Within WC, orthorhombic YZr<sub>5</sub>Zn<sub>6</sub> (Immm) is found to have a mean density of states in a window of roughly ±0.4 eV centred on E<sub>F</sub> of 0.707 states/eV per atom. Within r²SCAN, EuCoO<sub>3</sub> perovskite is found to have a mean density of states in a window of roughly ±0.4 eV centred on E<sub>F</sub> of 0.508 states/eV per atom, a spin polarization around the Fermi energy of 59.82 % and a largest atomic spin magnetic moment of 6.195 Bohr magnetons. Within HSE, orthorhombic Ti<sub>2</sub>CoNiSi<sub>2</sub> (Pmc2<sub>1</sub>) is found to have a mean density of states in a window of roughly ±0.4 eV centred on E<sub>F</sub> of 0.472 states/eV per atom. A Cl atom occupying a Te lattice site in Cu2ZnAlTe4 (I-42m) (1 in 16) was studied in HSE, where its mean density of states in a window of roughly ±0.4 eV centred on E<sub>F</sub> equals 0.331 states/eV per atom.